Simulation summary

compound; space group; system; functional; result
tungsten vanadium sulfide (WVS4); -; two-dimensional crystal, isotropic in-plane strain of +2.4%; PBEsol; lowest q = 0 optical phonon frequency ν_opt (minus sign if imaginary) 141.9 cm^-1
monoclinic ordered Hf0.25Zr0.5Ti0.25Si; Pm; -; PBEsol; "unit-cell parameter a 5.195 angstrom; lattice parameter b 3.735 angstrom; c-axis length 6.811 angstrom; crystallographic density Dx 6.549 g/cc; average nearest-neighbour interatomic distance 2.555 angstrom; angle between the a and c axes of the conventional cell 90.50 °"
rhombohedral ordered AlAs0.5Sb0.5; R3m; -; PBEsol; electron band mass 0.10 m_0
hexagonal MoSnS2Se2; P-6m2; (0001) plane strained biaxially by +1%; LDA; mean atomic volume 20.3 A^3/atom